First-principles data

When an O atom (bonded to 2 In and 2 Zn; 2.98 Å from the defect) at an O vacancy holding one H (charge -1; as H on metal; the missing O was bonded to 1 In, 1 Ga and 1 Zn; nearest metals In at 1.6 Å, Ga at 1.7 Å, Zn at 2.5 Å, Zn at 2.7 Å and Ga at 3.7 Å) in a-InGaZnO₄ is calculated with LAK on r2SCAN geometries (remark: such values missed their lab check; a learned potential made the glass; metals trap two of the electrons, and in HSE06 such forms are almost never as stable as charge +1; the sign means little, as η is near 1), the quadrupole coupling C_Q of ¹⁷O is 1.02 MHz.